Computed values

Mn$_{3}$O$_{6}$W (R$\bar{3}$), -1.5% uniaxial strain along [11-20], other dimensions held by rSCAN (remark: not the ground state) → magnetic moment per atom 1.5 Bohr magnetons per atom
AlGaSSe$_{2}$TeZn (P1) by PBEsol → directionally averaged hole effective mass (harmonic mean) 0.443 mₑ
Cl$_{6}$Cs$_{2}$GaTl (P4/mmm) by r2SCAN → formation enthalpy -1.6 eV per atom
BaKP (F$\bar{4}$3m) by LDA → V/N 34 Å³/atom
Ni$_{3}$Pt$_{3}$Ti$_{2}$ (Pmmm), -0.5% uniaxial strain along [010] by PBEsol → ΔE vs. the undeformed cell 0.302 meV atom⁻¹, stress along the uniaxial loading direction (positive for tension) -1.240 GPa
K4NiPtSe4 (Cm) by SevenNet-l3i5 (machine-learned potential) → Voigt–Reuss–Hill shear modulus 10.36 GPa, modulus of elasticity (Hill average) 27.62 GPa, Poisson's ratio ν$_{H}$ in the Hill approximation 0.333, longitudinal sound velocity v$_{l}$ (polycrystalline) 3.105 km/s, polycrystalline transverse sound velocity 1.553 km/s, elastic-constant Debye temperature T$_{D}$ 170.7 K
BaPbBi2 (Cmcm) by LDA → formation enthalpy -0.5 eV per atom
YScTe (P4/nmm) by SCAN → mean density of states in a window of roughly ±0.2 eV centred on E$_{F}$ 0.901 states/eV per atom